First-principles data

With GFN1-xTB (tight binding), we obtain for a neutral Ti antisite on the Pt site (TiPt) (site 2 of 2) in TiPt$_{3}$Se$_{8}$ (P$\bar{3}$m1, no. 164) (36-atom cell) a mean density of states in a window of roughly ±0.4 eV centred on E$_{F}$ of 0.892 states/eV per atom.
With r2SCAN-L, we obtain for In replacing Ru (InRu) in Ru$_{2}$IrCuAl$_{2}$ (P4/mmm, no. 123) (1 in 8) a mean density of states in a window of roughly ±0.4 eV centred on E$_{F}$ of 0.776 states/eV per atom.
Calculations on infinite-layer SrCuO$_{2}$ (P4/mmm, no. 123) with LAK yield a mean density of states in a window of roughly ±0.4 eV centred on E$_{F}$ of 0.191 states/eV per atom.
Calculations on ZrTiNbN$_{3}$ (C2/c, no. 15) with r2SCAN yield a mean density of states in a window of roughly ±0.4 eV centred on E$_{F}$ of 0.408 states/eV per atom.
Calculations on Mo replacing Ru (MoRu) in RuO$_{2}$ (P4$_{2}$/mnm, no. 136) (1 in 8) with WC yield a mean density of states in a window of roughly ±0.4 eV centred on E$_{F}$ of 0.689 states/eV per atom.
With PBEsol, we obtain for Co replacing Mn (CoMn) in MnPd$_{3}$Al$_{4}$ (P4/mmm, no. 123) (1 in 4) a mean density of states in a window of roughly ±0.4 eV centred on E$_{F}$ of 0.440 states/eV per atom, a DOS spin polarization near E$_{F}$ of -19.86 %, a total spin magnetic moment of the cell of 2.877 μB and a maximum local spin moment of 1.721 μB.
With r2SCAN, we obtain for Ta replacing Zr (TaZr) in ZrRhZnIn (F$\bar{4}$3m, no. 216) (1 in 8) a mean density of states in a window of roughly ±0.4 eV centred on E$_{F}$ of 0.292 states/eV per atom.
Calculations on a neutral Al vacancy in MnAu4Al2 (I4/mmm) (28-atom cell) with r2SCAN yield a mean density of states in a window of roughly ±0.4 eV centred on E$_{F}$ of 0.392 states/eV per atom, a DOS spin polarization near E$_{F}$ of 0.59 % and a maximum local spin moment of 3.964 μB.